initially bare GaAs(110), after adsorbing 2.2 O per nm², removal of one surface atom as GaO(g), 1.35 nm² cell / HSE06//r2SCAN+rVV10 (remark: not checked against measurements; a rebuilt layer, which a real surface needn't reach; an upper bound) / energy cost of removal at the easiest site found, with any ligands abstracted from the surface: 6.11 eV
β-Si3N4(10-10) after exchange of 1.5 N/nm² for Br at a Br:N ratio of 3:1, starting from the bare surface, removal of one surface atom as SiBr4(g), 1.32 nm² slab cell / rev-vdW-DF2//r2SCAN+rVV10 (remark: not checked against measurements; a rebuilt layer, which a real surface needn't reach; an upper bound) / energy cost of removal at the easiest site found, with any ligands abstracted from the surface: 8.69 eV
Si(111) bearing one F per top Si atom, following adsorption of 5.2 F per nm², removal of one surface atom as SiF3(g), 1.15 nm² slab cell / rev-vdW-DF2//r2SCAN+rVV10 (remark: not checked against measurements; a rebuilt layer, which a real surface needn't reach; an upper bound) / energy cost of removal at the easiest site found, with any ligands abstracted from the surface: 3.10 eV